Computed values

Task: estimate the SCAN result for a neutral Al vacancy defect (site 3 of 5) in NbWAl₁₀ [#149] (36-atom cell) (remark: doubtful).
Answer: mean density of states in a window of roughly ±0.4 eV centred on EF 0.305 states/eV per atom